First-principles data

Within DFT (r2SCAN), Ag$_{6}$ZnSb (space group P$\bar{1}$, #2) is found to have a R(450 nm) of 66 %, a R(550 nm) of 66 %, a R(633 nm) of 67 % and a R(650 nm) of 68 %.
Within DFT (r2SCAN), Rh$_{5}$Ir$_{4}$Pt (space group P4/mmm, #123) is found to have a R(450 nm) of 77 %, a R(550 nm) of 79 %, a R(633 nm) of 79 % and a R(650 nm) of 79 %.